DFT results

GeSi3O8 (P2/m), +1% biaxial strain in the (010) plane; PBEsol; longest distance from Ge to its first shell of neighbours 1.954 Å; strain normal to the (010) plane -0.529 %
MnCoPtNi (Pmmm, No. 47), +3% (001) biaxial strain; PBEsol (remark: doubtful); net magnetic moment 1.4 μB per atom